{"compound": "Ta(NH2)F4 + NH3 → Ta(NH2)2F3 + HF (gas-phase protonolysis)", "method": "ωB97X-D3(BJ)", "ΔS_rxn at 298 K and 1 bar [J/(mol K)]": -6.7, "zero-point energy correction to the reaction enthalpy [kJ mol⁻¹]": -5.4}
{"compound": "Ta(NH2)Br4 + NH3 → Ta(NH2)2Br3 + HBr (gas-phase protonolysis)", "method": "ωB97X-D3(BJ)", "ΔS_rxn at 298 K and 1 bar [J/(mol K)]": 3.3, "zero-point energy correction to the reaction enthalpy [kJ mol⁻¹]": -10.5}
{"compound": "IrF6 + PH3 → Ir(PH2)F5 + HF (gas-phase protonolysis)", "method": "ωB97X-D3(BJ)", "remark": "spin-contaminated; a ground state's spin is unsure; a species has a lower, rearranged form", "ΔS_rxn at 298 K and 1 bar [J/(mol K)]": 27.7, "zero-point energy correction to the reaction enthalpy [kJ mol⁻¹]": -2.1}
{"compound": "gas-phase reaction Hf(CH3O)3Cp + SiH(OSiH3)3 → Hf(Si(OSiH3)3)(CH3O)3 + CpH", "system": "second reactant: a molecular model of a hydride; surface modeled: silica", "method": "ωB97X-D3(BJ)", "ΔS_rxn at 298 K and 1 bar [J/(mol K)]": 6.8, "zero-point energy correction to the reaction enthalpy [kJ mol⁻¹]": 1.5}